Computed values

| crystal | symmetry | case | method | result | observed |
|---|---|---|---|---|---|
| kesterite Cu2BeSnS4 | - | temperature: 300 | Boltzmann equation in r2SCAN | average lattice thermal conductivity at room temperature from the Boltzmann transport equation with r2SCAN 6.94 W/(m K); lattice contribution to the thermal conductivity along the least conducting axis at room temperature, calculated by solving the BTE with the r²SCAN functional 6.91 W/(m K); κL anisotropy (max/min) at room temperature from the r²SCAN phonon BTE 1.01; mean relative phonon linewidth at room temperature (BTE, r2SCAN) 2.35 %; relative coherence contribution to the lattice thermal conductivity at room temperature (BTE, r2SCAN) 1.80 % | - |
| Zr3SnO8 | P1 | temperature: 300, grain: 20 | Boltzmann equation in r2SCAN | average lattice thermal conductivity at room temperature from the Boltzmann transport equation with r2SCAN 6.75 W/(m K); lattice contribution to the thermal conductivity along the least conducting axis at room temperature, calculated by solving the BTE with the r²SCAN functional 6.09 W/(m K); κL anisotropy (max/min) at room temperature from the r²SCAN phonon BTE 1.24; mean relative phonon linewidth at room temperature (BTE, r2SCAN) 1.82 %; relative coherence contribution to the lattice thermal conductivity at room temperature (BTE, r2SCAN) 6.16 %; isotropically averaged lattice contribution to the thermal conductivity for a crystallite size of 20 nm at room temperature (DFT, r2SCAN) 3.14 W/(m K) | - |
| Mg3HgTe4 | I-42m | temperature: 300 | Boltzmann equation in r2SCAN+rVV10 | average lattice thermal conductivity at room temperature from the Boltzmann transport equation with r2SCAN 1.90 W/(m K); lattice contribution to the thermal conductivity along the least conducting axis at room temperature, calculated by solving the BTE with the r²SCAN functional 1.78 W/(m K); κL anisotropy (max/min) at room temperature from the r²SCAN phonon BTE 1.10; mean relative phonon linewidth at room temperature (BTE, r2SCAN) 1.91 %; relative coherence contribution to the lattice thermal conductivity at room temperature (BTE, r2SCAN) 4.12 % | - |
| Cu2CdGeTeS3 | C2 | temperature: 300 | Boltzmann equation in r2SCAN | average lattice thermal conductivity at room temperature from the Boltzmann transport equation with r2SCAN 2.67 W/(m K); lattice contribution to the thermal conductivity along the least conducting axis at room temperature, calculated by solving the BTE with the r²SCAN functional 2.53 W/(m K); κL anisotropy (max/min) at room temperature from the r²SCAN phonon BTE 1.11; mean relative phonon linewidth at room temperature (r2SCAN) 2.7 %; wave-like tunneling fraction of the lattice thermal conductivity at room temperature calculated with r2SCAN 5.24 % | - |
| Cu4ZrTe4 | P-43m | temperature: 300 | Boltzmann equation in r2SCAN | average lattice thermal conductivity at room temperature from the Boltzmann transport equation with r2SCAN 3.58 W/(m K); lattice contribution to the thermal conductivity along the least conducting axis at room temperature, calculated by solving the BTE with the r²SCAN functional 3.58 W/(m K); κL anisotropy (max/min) at room temperature from the r²SCAN phonon BTE 1.00; mean relative phonon linewidth at room temperature (r2SCAN) 2.6 % | - |
| wurtzite GaP | P63mc | temperature: 300, grain: 1 | Boltzmann equation in r2SCAN | average lattice thermal conductivity at room temperature from the Boltzmann transport equation with r2SCAN 108.87 W/(m K); lattice contribution to the thermal conductivity along the least conducting axis at room temperature, calculated by solving the BTE with the r²SCAN functional 103.81 W/(m K); κL anisotropy (max/min) at room temperature from the r²SCAN phonon BTE 1.07; mean relative phonon linewidth at room temperature (BTE, r2SCAN) 0.58 %; relative coherence contribution to the lattice thermal conductivity at room temperature (BTE, r2SCAN) 0.04 %; r2SCAN-BTE mean phonon thermal conductivity κph at room temperature with 1 nm grains 0.784 W/(m K) | GaP (F-43m): thermal conductivity 79.5 W/(m K) (298 K) |
| Cd5TeS4 | I-4 | temperature: 300 | Boltzmann equation in r2SCAN+rVV10 | average lattice thermal conductivity at room temperature from the Boltzmann transport equation with r2SCAN 4.71 W/(m K); lattice contribution to the thermal conductivity along the least conducting axis at room temperature, calculated by solving the BTE with the r²SCAN functional 4.13 W/(m K); κL anisotropy (max/min) at room temperature from the r²SCAN phonon BTE 1.21; mean relative phonon linewidth at room temperature (BTE, r2SCAN) 1.48 %; relative coherence contribution to the lattice thermal conductivity at room temperature (BTE, r2SCAN) 2.28 % | - |
| SrLaTa2O3N3 | Cm | temperature: 300 | Boltzmann equation in r2SCAN | average lattice thermal conductivity at room temperature from the Boltzmann transport equation with r2SCAN 4.56 W/(m K); minimum over directions of the r2SCAN lattice thermal conductivity (LTC) at room temperature 3.66 W/(m K); κL anisotropy (max/min) at room temperature from the r²SCAN phonon BTE 1.38; mean relative phonon linewidth at room temperature (BTE, r2SCAN) 2.76 %; relative coherence contribution to the lattice thermal conductivity at room temperature (BTE, r2SCAN) 11.09 % | - |